Sc2Pd2In (Immm) by DFT-r2SCAN → unscreened Drude plasma energy 4.04 eV, minimum unscreened ħω_p over polarizations 2.23 eV, lowest plasmon frequency 11.71 eV, Q_LSP (−ε′/ε″) at 633 nm 0.12, total solar absorptance of an opaque surface 46 %, VLT (10 nm film) 34 %